DFT results

CuIrO₃ in #65 / r2SCAN / formation enthalpy -0.74 eV atom⁻¹
ZrNbMoN₅ in #2 / r2SCAN / formation enthalpy -0.92 eV atom⁻¹
FeCoAl4 in P4/mmm, no spin / r2SCAN / formation enthalpy -0.30 eV atom⁻¹
Zn₄Be₃Se₇ in #146 / r2SCAN+rVV10 / formation enthalpy -0.86 eV atom⁻¹
Cd₂Ti₄N₃ in #164 / r2SCAN / formation enthalpy -1.36 eV atom⁻¹
YTh₂MnC₃ in #123 / r2SCAN / formation enthalpy -0.38 eV atom⁻¹
HfFe₃Co₄ in #229 / r2SCAN / formation enthalpy -0.17 eV atom⁻¹
FePtInO₅ in #1 / r2SCAN+U / formation enthalpy -1.41 eV atom⁻¹